| crystal | symmetry | system | theory | result |
|---|---|---|---|---|
| NaLaAl4Si4 | P2/m | - | r2SCAN | density 2.94 g/cm³; energy above competing phases 7 meV/atom; cohesive energy 4.08 eV/atom; states at Fermi level 0.09 per eV per atom |
| ReTaSi₄ | P4/mmm, No. 123 | spin-orbit: if heavy | the bands' velocities (r²SCAN, with PBEsol's spin-orbit correction) | plasma energy in r2SCAN 3.78 eV |